Calculated properties

SiO$_2$ (amorphous, Si-CH$_3$ coverage 4.1 nm⁻²), etch step (*O)3Si(CH3) + H2O(g) → (*O)3Si(OH) + CH4(g) (H2O replacing CH3), at the Si that starts bonded to O at 1.61, O at 1.64, O at 1.66 and C at 1.84 Å, whose 1.84 Å bond breaks, 1.45 nm² cell by HSE06-D3(BJ)//r2SCAN+rVV10 (remark: not checked against measurements; may include the release of crowding strain; one patch of a glass that a learned potential made; one site of one small amorphous model) → E$_{rxn}$ (non-interacting products minus non-interacting reactants) -1.13 eV, final-state energy relative to the separated reactants (products still adsorbed) -1.27 eV, E$_{des}$ of the gaseous product 0.13 eV
reaction WH2Cp2* + H* → WH2(Cp)* + CpH* on W(110) by RPBE//rev-vdW-DF2 (remark: this method puts whole depositions too far uphill) → energy change of the surface reaction, each species adsorbed on its own -0.07 eV